* Bi3SbTe6 [R-3m, no. 166]: r2SCAN+rVV10 energy of exfoliation 19.3 meV/Å², exfoliation energy E_exf 64 meV per atom, single-layer ionisation potential 5.46 eV
* molybdenum ditelluride (MoTe2) [R3m, no. 160]: r2SCAN+rVV10 energy of exfoliation 22.0 meV/Å², exfoliation energy E_exf 80 meV per atom, single-layer ionisation potential 5.08 eV, electron affinity of an isolated layer 3.90 eV
* NbV2S6 [C2/m]: r2SCAN+rVV10 energy of exfoliation 21.2 meV/Å², exfoliation energy E_exf 67 meV per atom, exfoliation energy E_exf referenced to a more stable stacking sequence 23.5 meV/Å², monolayer DOS at EF 0.43 per eV per atom, monolayer work function 5.72 eV
* AgP10 [P-1, no. 2]: r2SCAN+rVV10 energy of exfoliation 18.3 meV/Å², exfoliation energy E_exf 41 meV per atom, single-layer ionisation potential 5.27 eV, electron affinity of an isolated layer 3.86 eV, out-of-plane distance between a layer's outermost nuclei 7.98 angstrom
* HfNAt [Pmmn, no. 59]: r2SCAN+rVV10 energy of exfoliation 17.6 meV/Å², exfoliation energy E_exf 45 meV per atom, single-layer ionisation potential 5.34 eV, electron affinity of an isolated layer 3.76 eV
* TlSnAsF6 [P3, no. 143]: r2SCAN+rVV10 energy of exfoliation 38.1 meV/Å², exfoliation energy E_exf 155 meV per atom, interlayer binding energy without relaxation of the isolated layer 58.1 meV/Å², electrostatic potential step across the monolayer 2.31 eV
* TaNi2Se2S [P2_1/m, no. 11]: r2SCAN+rVV10 energy of exfoliation 22.9 meV/Å², exfoliation energy E_exf 69 meV per atom, monolayer DOS at EF 0.55 per eV per atom, monolayer work function 5.20 eV, out-of-plane distance between a layer's outermost nuclei 3.52 angstrom
* carbon (C) [P6_3/mmc, no. 194]: r2SCAN+rVV10 energy of exfoliation 21.0 meV/Å², exfoliation energy E_exf 55 meV per atom, exfoliation energy E_exf referenced to a more stable stacking sequence 22.4 meV/Å², monolayer work function 4.26 eV, out-of-plane distance between a layer's outermost nuclei 0 angstrom
* BiAsSe [C2/m]: r2SCAN+rVV10 energy of exfoliation 28.5 meV/Å², exfoliation energy E_exf 78 meV per atom, monolayer work function 4.81 eV, out-of-plane distance between a layer's outermost nuclei 7.16 angstrom, layer-to-layer distance in the crystal 10.10 angstrom
* YSe3 [Cmcm]: r2SCAN+rVV10 energy of exfoliation 23.2 meV/Å², exfoliation energy E_exf 44 meV per atom, monolayer DOS at EF 0.16 per eV per atom, monolayer work function 5.61 eV, out-of-plane distance between a layer's outermost nuclei 8.63 angstrom
* Mn2NbSe6 [C2/m]: r2SCAN+rVV10 energy of exfoliation 22.3 meV/Å², exfoliation energy E_exf 82 meV per atom, monolayer DOS at EF 0.32 per eV per atom, monolayer work function 5.19 eV, single-layer total magnetization 6.66 μB per formula unit
* niobium diselenide (NbSe2) [P-6m2, no. 187], layer: kind 3 of 3: r2SCAN+rVV10 energy of exfoliation 23.7 meV/Å², exfoliation energy E_exf 83 meV per atom, exfoliation energy E_exf referenced to a more stable stacking sequence 24.2 meV/Å², monolayer DOS at EF 0.47 per eV per atom, monolayer work function 5.10 eV